Simulation summary

LDA predicts that Sn<sub>3</sub>RhIr<sub>2</sub>Mg<sub>3</sub> [P-62m, #189] has a density of states within about 0.2 eV of the Fermi level of 0.460 states/eV per atom.
HISS+SOC gives GeSi<sub>4</sub>C<sub>5</sub> [Cm, #8] a density of states within about 0.2 eV of the Fermi level of 0.087 states/eV per atom.
HISS gives Ni3ZnAl2 [P4/mmm] a density of states within about 0.2 eV of the Fermi level of 0.324 states/eV per atom, a shear modulus (Hill average) of 79.30 GPa, a Young's modulus (Hill average) of 205.9 GPa, an elastic constant C11 of 222.5 GPa, an elastic constant C12 of 161.0 GPa and an elastic constant C13 of 131.0 GPa.
PBEsol gives NiNbBaAs<sub>2</sub> [I-4m2, #119] a density of states within about 0.2 eV of the Fermi level of 0.797 states/eV per atom, a shear modulus (Hill average) of 32.54 GPa, a Young's modulus (Hill average) of 85.24 GPa, an elastic constant C11 of 117.2 GPa, an elastic constant C12 of 64.76 GPa and an elastic constant C13 of 54.26 GPa.
PBEsol predicts that Er2SbO2 [I4/mmm] (remark: doubtful) has a density of states within about 0.2 eV of the Fermi level of 2.212 states/eV per atom.
PBEsol predicts that Al<sub>5</sub>P<sub>3</sub>BiSb [R3m, #160] (sheared by +5.4% between the [1-100] and [0001] axes) has a density of states within about 0.2 eV of the Fermi level of 0.096 states/eV per atom, an energy relative to the unstrained cell of 5.627 meV/atom and a shear stress of 1.317 GPa.
r2SCAN+SOC gives Rh3Sn [I4/mmm] (-3% biaxial strain in the (100) plane, other dimensions held) a density of states within about 0.2 eV of the Fermi level of 1.194 states/eV per atom and a mean Fermi velocity of 2.135 10⁵ m/s.
PBEsol gives Ag<sub>4</sub>CaBaSi<sub>4</sub> [Cmmm, #65] a density of states within about 0.2 eV of the Fermi level of 0.316 states/eV per atom, a shear modulus (Hill average) of 43.43 GPa, a Young's modulus (Hill average) of 111.0 GPa, a Poisson's ratio (Hill average) of 0.278, a longitudinal speed of sound in a polycrystal of 4.823 km/s and a transverse speed of sound in a polycrystal of 2.676 km/s.
r²SCAN predicts that In<sub>5</sub>PSb<sub>4</sub> [R3m, #160] (ε<sub>biax</sub> = +3% in the (0001) plane, all other strains zero) has a density of states within about 0.2 eV of the Fermi level of 0.051 states/eV per atom, an energy relative to the unstrained cell of 19.45 meV/atom and a mean in-plane stress, positive in tension of 2.908 GPa.
HSE06 gives Ag5Li [Pmmm] a density of states within about 0.2 eV of the Fermi level of 0.220 states/eV per atom.
PBEsol predicts that damiaoite (In<sub>2</sub>Pt) (sheared by +1.5% between the [110] and [001] axes) has a density of states within about 0.2 eV of the Fermi level of 0.378 states/eV per atom, a mean Fermi velocity of 11.38 10⁵ m/s, an energy relative to the unstrained cell of 0.511 meV/atom and a shear stress of 0.465 GPa.
r2SCAN+rVV10 predicts that Hf3S3Se2Te [P3m1] has a density of states within about 0.2 eV of the Fermi level of 0.160 states/eV per atom.
OFR2 gives Sn<sub>2</sub>Al<sub>2</sub>Se<sub>3</sub>S [Fmm2, #42] a density of states within about 0.2 eV of the Fermi level of 0.269 states/eV per atom.
PBEsol gives PdPtLa<sub>2</sub>P<sub>2</sub> [P-6m2, #187] (ε<sub>biax</sub> = -2% in the (0001) plane) a density of states within about 0.2 eV of the Fermi level of 0.469 states/eV per atom and a mean in-plane stress, positive in tension of -5.033 GPa.
MN15-L predicts that Cu<sub>2</sub>Y<sub>2</sub>Te [P-6m2, #187] has a density of states within about 0.2 eV of the Fermi level of 0.626 states/eV per atom.
r²SCAN predicts that Fe3PtB2 [Fmm2] (on the lattice of Fe3NiB2) has a density of states within about 0.2 eV of the Fermi level of 0.376 states/eV per atom, a spin polarisation near the Fermi level of -36.08 % and a largest spin moment on one atom of 2.493 μB.
r2SCAN+rVV10 gives ZnPt<sub>6</sub>Mo [P4/mmm, #123] a density of states within about 0.2 eV of the Fermi level of 0.636 states/eV per atom.
optB88-vdW gives D022 niobium trialuminide a density of states within about 0.2 eV of the Fermi level of 0.163 states/eV per atom and a mean Fermi velocity of 2.838 10⁵ m/s.
SCAN+rVV10 predicts that CuAgSi [F-43m, #216] has a density of states within about 0.2 eV of the Fermi level of 0.354 states/eV per atom and a mean Fermi velocity of 11.47 10⁵ m/s.
OFR2 predicts that 3R-niobium disulfide (ε<sub>biax</sub> = +1% in the (0001) plane, all other strains zero) has a density of states within about 0.2 eV of the Fermi level of 1.000 states/eV per atom and a mean Fermi velocity of 2.030 10⁵ m/s.
r2SCAN+rVV10 gives RuNb<sub>5</sub> [P4/mmm, #123] (+1.6% uniaxial deformation along [100], cell otherwise fixed) a density of states within about 0.2 eV of the Fermi level of 0.775 states/eV per atom.
LDA predicts that AuNb<sub>2</sub>C [R-3m, #166] has a density of states within about 0.2 eV of the Fermi level of 0.488 states/eV per atom and a mean Fermi velocity of 4.838 10⁵ m/s.
LDA gives C40 VSi2 [P6222] (-1.2% uniaxial strain along [11-20]) a density of states within about 0.2 eV of the Fermi level of 0.589 states/eV per atom, an energy relative to the unstrained cell of 2.260 meV/atom and a uniaxial stress, positive in tension of -4.814 GPa.
PBEsol predicts that Ta2In [I4/mmm] has a density of states within about 0.2 eV of the Fermi level of 0.709 states/eV per atom and a mean Fermi velocity of 3.936 10⁵ m/s.